{"formula": "scandium diffusing through bulk rhodium", "xc": "DFT-r2SCAN", "remark": "this method missed its lab check", "migration energy of the Sc–vacancy pair on Rh sites [eV]": 1.83}